## Pbcn Hf₀.₅Zr₀.₅O₂ (100) slab in vacuum (6 cation layers), indexing cell: 4.9 × 5.7 × 5.2 Å, cation order: alternating Hf/Zr planes, HF coverage: 1 per 30 Å² cell on each face
one-shot HSE06 on r2SCAN+rVV10 orbitals and geometries results
remark: not checked against measurements
surface energy (mean of both faces, relative to the crystal and free HF at 0 K): 0.58 J/m2
energy relative to the bulk monoclinic (P21/c) phase and free HF at 0 K: 262.6 meV per cation
energy of the crystal that it was cut from relative to the bulk monoclinic (P21/c) phase: 82.2 meV per cation